DFT results

The (10-11) surface of BaGa3 [P63/mmc] (7.3 Å film) was studied in r2SCAN+D3(BJ), where its work function φ equals 3.36 eV.
Within DFT-PBEsol, a (100) slab of CoLa₄Te₂ [I4/mmm, No. 139] (9.7 Å film) is found to have a work function φ of 2.67 eV.
A (110) slab of AlCr₅ [P4/mmm, No. 123] (6.1 Å film) was studied in DFT-r2SCAN (remark: doubtful), where its work function φ equals 4.74 eV.
Within HSE12s, a (101̄0) slab of Hf₂Rh₄ScZn [R3̄m, No. 166] (5.2 Å film) is found to have a work function φ of 3.72 eV.
Within DFT-PBEsol, a sheet of Nb2TiSe6 is found to have a work function φ of 5.04 eV.
Within DFT-r2SCAN, a (101̄1) slab of Ni₂Se₃ [R3̄c, No. 167] (7.5 Å film) is found to have a work function φ of 5.39 eV.
A (001) slab of GeNi₃ [Pmmn, No. 59] (8.6 Å film) was studied in DFT-PBEsol, where its work function φ equals 5.00 eV.
Within DFT-PBEsol, a (101̄0) slab of AuNiPd₂ [R3̄m, No. 166] (7.9 Å film) is found to have a work function φ of 5.13 eV.
The (11-20) surface of Hf2VCN2 [P3m1] (6.3 Å film) was studied in DFT-r2SCAN, where its work function φ equals 3.43 eV.
Within DFT-r2SCAN, a (100) slab of N₂TiV₂W [Imm2, No. 44] (3.9 Å film) is found to have a work function φ of 3.40 eV.
Within DFT (LDA), a (110) slab of triclinic CuO₄W (6.9 Å film) (remark: not the ground state; doubtful) is found to have a work function φ of 6.71 eV.
Within DFT-PBEsol, a (101) slab of FePtTa₄ [P4/mcc, No. 124] (7.9 Å film) is found to have a work function φ of 4.45 eV.
A film with its surfaces parallel to the (110) planes of CuInRhZr (about 9 Å thick) was studied in vdW-DF3-opt2, where its work function φ equals 4.21 eV.
Within DFT-r2SCAN, a (001) slab of AgMgSr [Pnma, No. 62] (8.8 Å film) is found to have a work function φ of 2.54 eV.
A (100) slab of CaCoRuSi₂ [I4̄m2, No. 119] (10.0 Å film) was studied in HSEsol, where its work function φ equals 4.22 eV.
Within DFT (LDA), a (112̄0) slab of CoCu₅Sn₆ [R3̄, No. 148] (3.5 Å film) is found to have a work function φ of 4.61 eV.
A (001) slab of AgAs₂ [P2₁/c, No. 14] (3.9 Å film) was studied in DFT-PBEsol (remark: doubtful), where its work function φ equals 4.93 eV.
A (100) slab of ordered PdTeSe₀.₅S₀.₅ [P2₁, No. 4] (18.3 Å film) was studied in DFT-HSE06 (remark: doubtful: this k-mesh is coarse for a metal), where its work function φ equals 5.00 eV.
Within BLYP, the (11-20) surface of In [P63/m] (8.8 Å film) is found to have a work function φ of 3.27 eV. Measurements on In (phase not stated) find a work function of 4.12 eV (polycrystal or average over low-index faces).
Within PBEsol+SOC, a (110) slab of Co₄Ir [I4/m, No. 87] (7.9 Å film) is found to have a work function φ of 4.36 eV.
Within DFT-r2SCAN, a (110) slab of AgAlHfPd [F4̄3m, No. 216] (11.4 Å film) is found to have a work function φ of 4.18 eV.
A (010) slab of Au₅Ca₆Pd [Cmmm, No. 65] (22.6 Å film) was studied in HISS, where its work function φ equals 2.93 eV.
Within DFT-r2SCAN, a (001) slab of Rh₂W [I4₁/amd, No. 141] (17.2 Å film) is found to have a work function φ of 4.99 eV.
Within DFT-PBEsol, the (110) surface of Sc3AuGa2 [P4/mmm] (7.2 Å film) is found to have a work function φ of 3.99 eV.
Within v2-sregTM, a 2D sheet of ordered AgBr₀.₅Cl₁.₅ [Pm, No. 6] (3 layers) (remark: doubtful) is found to have a work function φ of 6.88 eV.
Within DFT-PBEsol, a (101̄0) slab of BP₂Ru₃Sc₃ [P6̄2m, No. 189] (5.6 Å film) is found to have a work function φ of 3.68 eV.
A (101̄0) slab of IrNi₂Zn₃Zr₃ [P6̄2m, No. 189] (18.3 Å film) was studied in DFT-HSE06, where its work function φ equals 3.76 eV.
A (010) slab of Al₈CuRh₂ [C2/m, No. 12] (20.4 Å film) was studied in DFT-PBEsol, where its work function φ equals 4.44 eV.
Within DFT (LDA), a (101) slab of Au₄Lu [I4/m, No. 87] (10.5 Å film) is found to have a work function φ of 5.16 eV.
Within DFT (LDA), a (0001) slab of Zn₃Zr [P6₃/mmc, No. 194] (4.3 Å film) is found to have a work function φ of 4.59 eV.
A film with its surfaces parallel to the (110) planes of GaY₃Zn₂ (about 8 Å thick, with Sn for the outermost Ga) was studied in DFT-PBEsol, where its work function φ equals 3.80 eV.
Within DFT-HSE06, a film with its surfaces parallel to the (010) planes of Cr₂MnO₈Ta (about 10 Å thick (on the ordered crystal's own axes), with Se for the outermost O) is found to have a work function φ of 5.86 eV.